Simulation summary

TiHfC2 (R3m) by optB88-vdW → density of states within about 0.4 eV of the Fermi level 0.160 states/eV per atom
PtAsN (P2_13) by LDA (remark: doubtful: it includes the strain energy of another functional's geometry) → formation energy -0.13 eV per atom